* trigonal C2 Ge1 Pb2 Sn1 (P3m1, #156): DFT (LDA) heat of formation 1.04 eV/atom
* tetragonal Bi1 Ge1 Sb1 Se4 (I-4m2, #119): DFT-PBEsol heat of formation -0.19 eV/atom